Simulation summary

PBEsol run on N diffusion along the coherent interface of Rh(111) with Ru(0001), matched at 1:1 surface cells, rotated by 0°, Ru strained by -0.6% and -0.6% (remark: the same calculation in r2SCAN missed its lab check; an idealized interface) finished: segregation energy from its most stable site in bulk Rh (negative if bound) = -0.11 eV
RPBE run on Zn at the Σ9 symmetric tilt GB in fcc Rh with boundary plane (114) and tilt axis [1-10], with 0.82 solute atoms per square nanometre (remark: the same calculation in r2SCAN missed its lab check) finished: segregation energy from its most stable site in bulk Rh (negative if bound) (most stable site) = -0.29 eV
RPBE run on N diffusion along the coincidence interface of Rh(111) with N-terminated TiN(111), lattices matched 16:13 by surface cells, in-plane rotation 13.9°, TiN lattice strained to fit by -0.4% and -0.4% (remark: the same calculation in r2SCAN missed its lab check; an idealized interface) finished: segregation energy from its most stable site in bulk Rh (negative if bound) = -0.53 eV
PBEsol run on P diffusion along the coincidence interface of Rh(111) with O-terminated α-quartz SiO2(0001), lattices matched 13:4 by surface cells, in-plane rotation 13.9°, SiO2 lattice strained to fit by -1.5% and -1.5% (remark: the same calculation in r2SCAN missed its lab check; an idealized interface; metastable, as the host can rebuild around the defect) finished: segregation energy from its most stable site in bulk Rh (negative if bound) = -1.41 eV